We ran MACE-MPA-0 (machine-learned potential) on In3GaAs3Sb (space group R3m) (remark: without LO-TO splitting) and found that its top optical phonon is 227 cm-1. We ran LC-ωPBE on SiBiS3 (space group P-31m) and found that its theoretical smallest direct gap is 6.356 eV.